Simulation summary

According to PBE+D3(BJ), a sheet of CdMgCl4 (+3.2% biaxial strain in its plane) has an energy relative to the unstrained cell of 10.18 meV/atom and a mean in-plane stress, positive in tension of 1.284 N/m. According to DFT (PBE), ordered Mo₀.₅W₀.₅Sb [P-3m1, #164] has a density of 10.01 g/cm³, a mean distance to the nearest neighbour of 2.727 Å, a lattice constant a of 4.384 Å, a lattice constant c of 5.218 Å and a mean distance from the Mo site to its 8 nearest neighbours of 2.790 Å. According to DFT-LDA, GeF2 [P212121] (-4.5% biaxial strain in the (100) plane) has a hole mass (harmonic mean over directions) of 2.232 m_e, an energy relative to the unstrained cell of 6.610 meV/atom and a mean in-plane stress, positive in tension of -1.305 GPa. According to DFT (PBE), A15 SiV₃ ((111) biaxial strain, ε = -3%) has a lattice constant a of 4.667 Å, a density of 5.926 g/cm³, a mean distance to the nearest neighbour of 2.400 Å, a shortest distance from V to its first shell of neighbours of 2.335 Å, a longest distance from V to its first shell of neighbours of 2.979 Å and a strain normal to the (111) plane of 3.030 %. When unstrained SiV3 (A15, Pm-3n) is measured, a = 4.72 Å (with 1.3% Fe, Mn). When unstrained SiV3 (Pm-3n) is measured, the density is 5.7 g/cm³ (298 K).